Calculated properties

Calculations on Si impurity in hexagonal MoP (space group P-6m2) (Δμ_i ≤ 0 and vacancy E_f ≥ 0 as the only bounds on the rich limits, no limits from other compounds) with r2SCAN (remark: this method missed its lab check) yield a Mo-rich equilibrium activation enthalpy of diffusion via V_P, with its most stable site as the zero of energy of 3.77 eV and a P-rich equilibrium activation enthalpy of diffusion via V_P, with its most stable site as the zero of energy of 5.19 eV.